Calculated properties

1. Co2AuTe4 (space group I41/amd), neutral Te-on-Au antisite, 28-atom cell, from the pure elements: DFT (r2SCAN) ΔEf 1.90 eV
2. MnCa₂Br₆, neutral manganese antisite on the calcium site (MnCa) in a sheet, supercell size: 27 atoms, reference: pure elements: MACE-MPA-0 (machine-learned potential) ΔEf 3.71 eV